r2SCAN run on RuV₂Ti (space group F-43m) finished: mean field temperature = 561 K
r2SCAN run on Pd₅NbTi₆ (space group Immm) finished: mean Bader basin volume (Ti) = 10.7 Å³, mean Bader basin volume (Nb) = 19.7 Å³, mean Bader basin volume (Pd) = 21.3 Å³
r2SCAN+rVV10 shifted to the HSE06 gap run on C₁₆H₁₁NOS₂ (space group P-1) finished: refractive index at long wavelengths = 1.92, electronic permittivity = 3.69, refractive index at 589 nm = 2.00, birefringence at long wavelengths = 0.423, birefringence at 589 nm = 0.494, Abbe number = 14
r2SCAN run on NaCd4P3 (space group R-3m) finished: field gradient Vzz (Na) = 0.00 ×10²¹ V/m²
r2SCAN run on Mn₃V₁₇Si₁₂ (space group Amm2) finished: electrons per atom (filled shells, V 3d) = 4.1, band centre from the Fermi level (filled shells, V 3d) = -1.93 eV, electrons per atom (filled shells, Mn 3d) = 5.9, band centre from the Fermi level (filled shells, Mn 3d) = -2.34 eV, electrons per atom (filled shells, Si 3p) = 3.1, band centre from the Fermi level (filled shells, Si 3p) = -3.89 eV
r2SCAN run on Mg2Ni6BC (space group Fm-3m) finished: mean Bader basin volume (Mg) = 5.4 Å³, mean Bader basin volume (Ni) = 13.9 Å³, mean Bader basin volume (B) = 7.8 Å³, mean Bader basin volume (C) = 8.2 Å³
r2SCAN run on InAgLa₂S₅ (space group Cmc2₁) finished: formation energy = -1.6 eV/atom
r2SCAN run on InMgLa₂N (space group P4/mmm) finished: reflectance (450 nm) = 47 %, reflectance (550 nm) = 49 %, reflectance (633 nm) = 52 %, reflectance (650 nm) = 51 %